Calculated properties

cubic Hf₄B₃C in #221 | PBEsol | mean density of states in a window of roughly ±0.2 eV centred on EF: 0.454 states/eV per atom | Voigt–Reuss–Hill shear modulus: 120.2 GPa | Young's modulus (Voigt–Reuss–Hill average): 300.1 GPa | C11: 447.5 GPa | C12: 73.92 GPa | C44: 88.82 GPa
SiSe2 in P-3m1, +0.75% biaxial strain in the (0001) plane | M06-SX | computed band-gap energy: 1.32 eV [experiment: unstrained SiSe2 (phase not stated): band gap = 2.4 eV]
CaBi3Fe3TiO12 in R3 | HSE06 | V/N: 12.3 Å^3/atom
trigonal RbCaSbCl₆ in #149 | PBEsol | electron effective mass: 1.17 m0
tetragonal intermetallic PtFe₆Ni₇ in #123, at 1.5 GPa | PBEsol | V/N: 11.1 Å^3/atom
tetragonal intermetallic EuAg₂Ga₂ in #139 | PBEsol | E_form: -0.37 eV per atom
monoclinic nickel germanide (Ni₂Ge₃) in #15 | r2SCAN | mean density of states in a window of roughly ±0.2 eV centred on EF: 0.347 states/eV per atom
MnGaAl3 in Imma, +0.75% biaxial strain in the (001) plane | PBEsol | unit-cell parameter a: 4.921 Å | b-axis lattice constant: 9.711 Å | c-axis length: 6.422 Å | density: 4.449 g/cc | mean nearest-neighbour distance: 2.444 Å | minimum distance from Al to its nearest neighbors: 2.433 Å